Calculated properties

Crystal & Symmetry & Method & Remark & Formation energy [eV per atom] \\
\hline
CdHg₂Te₂Se & Cmc2₁ & PET-OMAD-S (machine-learned potential) & - & -0.25 \\
ordered In₀.₅Al₀.₅P₀.₁₂₅As₀.₈₇₅ & R3m & PET-MAD-S 1.6 (machine-learned potential) & - & -0.48 \\
ordered Ga₀.₂₅Sc₀.₅Al₀.₂₅N & Pmmm & PBEsol & - & -1.28 \\
TaHf₂S₂Se₄ & P3m1 & vdW-DF3-opt1 & - & -1.27 \\
Mg4Cu2In & R-3m & PBEsol & - & -0.02 \\
AgMg₂GaSe₄ & I4̄2m & BEEF-vdW & - & -0.87 \\
HgAs₄Sb₄S & R3m & PET-OMat-S (machine-learned potential) & doubtful: it relaxed to a cell whose proportions differ from the given one's by over 8% & 0.07 \\
Sc3Ir2Ag & P4/mmm & PBEsol+SOC & doubtful: it includes the strain energy of another functional's geometry & -0.79 \\